Calculated properties

Calculations on a Sn-on-Sb substitution in Y₄SbAsSe₂ [P2/m] (1 in every 4 substituted) with r2SCAN meta-GGA yield a lattice constant a of 7.207 angstrom, a b-axis length of 4.173 angstrom, a unit cell dimension c of 7.254 angstrom, a ⟨dNN⟩ (dopant site, 6-fold coordination) of 2.962 angstrom and a relative change in mean atomic volume of 0.207 %.
With r2SCAN meta-GGA, we obtain for an I-on-Se substitution in zirconium tin selenide (ZrSnSe₄) [I4̄] (1 in every 20 substituted) a lattice constant a of 6.052 angstrom, a unit cell dimension c of 11.10 angstrom, a ⟨dNN⟩ (dopant site, 2-fold coordination) of 2.901 angstrom and a relative change in mean atomic volume of 2.679 %.
Calculations on a Cd-on-Ge substitution in chalcopyrite ZnGeP₂ [I4̄2d] (25% Cd substitution) with r2SCAN meta-GGA yield a lattice constant a of 5.433 angstrom, a unit cell dimension c of 11.07 angstrom, a ⟨dNN⟩ (dopant site, 4-fold coordination) of 2.515 angstrom and a relative change in mean atomic volume of 2.633 %.
Calculations on a Bi-on-Pb substitution (site 2 of 3) in lead cadmium sulfide (PbCdS₂) [Cm] (16.7% Bi substitution) with r2SCAN meta-GGA yield a lattice constant a of 21.12 angstrom, a b-axis length of 4.014 angstrom, a unit cell dimension c of 6.998 angstrom, a ⟨dNN⟩ (dopant site, 6-fold coordination) of 2.853 angstrom and a relative change in mean atomic volume of -0.119 %.